DFT results

near-interfacial O_i defect in an a-Al2O3/a-InGa3Zn2O8 stack (2.9 Å from interface 2 in a-Al2O3, bonded to 4 Al for q = +2 and to 3 Al for q = -2) was studied in HSE06 (remark: one site in one model; a metastable level; the glass itself may hold the carrier; this method missed its lab check; includes rebonding), where its charge transition level above the a-InGa3Zn2O8 VBM for +1 → 0, at the fixed geometry of the initial charge state equals 3.15 eV, its E_rel (q: +1 → 0, after the vertical transition) equals 2.67 eV and its ΔQ between the relaxed geometries of charge states +1 and 0 equals 9.2 amu^½ Å.
an O vacancy near the interface of amorphous HfO2 on amorphous InGa3Zn2O8 (5.5 Å into the amorphous HfO2 from interface 2, at a site bonded to 4 Hf) was studied in HSE06 (remark: one site in one model; one charge is only metastable; this method missed its lab check; includes rebonding), where its charge transition level above the a-InGa3Zn2O8 VBM for 0 → +1, at the fixed geometry of the initial charge state equals 2.31 eV, its E_rel (q: 0 → +1, after the vertical transition) equals 1.37 eV and its ΔQ between the relaxed geometries of charge states +1 and 0 equals 17.2 amu^½ Å.